First-principles data

GaRh7 in Fm-3m, +0.8% uniaxial deformation along [001] by DFT-HSE06 → computed Eg 0.0 eV
Ag2CuSbTe4 in I-42m by PET-OMat-S (machine-learned potential) (remark: without LO-TO splitting) → highest optical phonon frequency at Γ 162 cm⁻¹